Calculated properties

transition-state theory on rev-vdW-DF2//r2SCAN+rVV10 run on a-SiO2 slab with 4.1 surface OH per nm², bis(ethylcyclopentadienyl)ruthenium adsorbed on a full inhibitor layer of bis(dimethylamino)dimethylsilane (bound by SiMe2(NMe2)2 + H* → SiC4H12N* + C2H7N; 2.1 per nm²), less one molecule per cell,, 1.45 nm² surface unit cell (remark: not checked against measurements; one patch of a glass that a learned potential made; the reference layer relaxed to a lower form; the slab has a lower form; with estimated vibrations) finished: Arrhenius activation energy of molecular desorption (250 °C) = 0.76 eV, log10 of the rate constant of molecular desorption in s⁻¹ (150 °C) = 9.2, log10 of the rate constant of molecular desorption in s⁻¹ (250 °C) = 10.9, log10 of the rate constant of molecular desorption in s⁻¹ (350 °C) = 12.1
transition-state theory on r2SCAN+rVV10 run on a-Si3N4 with an areal density of 4.3 per nm² for NH2 and 4.3 per nm² for NH, MoCl5 adsorbed on a full inhibitor layer of trichloro(propyl)silane (bound by Si(nPr)Cl3 + H* → SiC3H7Cl2* + HCl; 2.6 per nm²), 1.16 nm² surface unit cell (remark: not checked against measurements; one patch of a glass that a learned potential made; the slab has a lower form; with estimated vibrations) finished: Arrhenius activation energy of molecular desorption (400 °C) = 0.61 eV, log10 of the prefactor of molecular desorption in s⁻¹ (400 °C) = 16.5, log10 of the rate constant of molecular desorption in s⁻¹ (250 °C) = 10.6, log10 of the rate constant of molecular desorption in s⁻¹ (400 °C) = 11.9, log10 of the rate constant of molecular desorption in s⁻¹ (550 °C) = 12.8
transition-state theory on rev-vdW-DF2//r2SCAN+rVV10 run on model native oxide of Cu: Cu2O(100), bridging OH coverage 5.6 per nm², H2O adsorbed on a full inhibitor layer of bis(dimethylamino)dimethylsilane (bound by SiMe2(NMe2)2 + H* → SiC4H12N* + C2H7N; 1.4 per nm²), 1.43 nm² surface unit cell (remark: r2SCAN+rVV10 missed its lab check on layers' densities and losses) finished: Arrhenius activation energy of molecular desorption (250 °C) = 0.44 eV, log10 of the rate constant of molecular desorption in s⁻¹ (150 °C) = 10.8, log10 of the rate constant of molecular desorption in s⁻¹ (250 °C) = 11.8, log10 of the rate constant of molecular desorption in s⁻¹ (350 °C) = 12.5, log10 of the rate constant of molecular desorption in s⁻¹ (450 °C) = 12.9
transition-state theory on rev-vdW-DF2//r2SCAN+rVV10 run on clean (0001) surface of ruthenium, thiophene adsorbed, 1.01 nm² surface unit cell (remark: this method missed its lab check on desorption) finished: Arrhenius activation energy of molecular desorption (250 °C) = 2.57 eV, log10 of the rate constant of molecular desorption in s⁻¹ (150 °C) = -12.4, log10 of the rate constant of molecular desorption in s⁻¹ (250 °C) = -6.5, log10 of the rate constant of molecular desorption in s⁻¹ (350 °C) = -2.5, log10 of the rate constant of molecular desorption in s⁻¹ (450 °C) = 0.3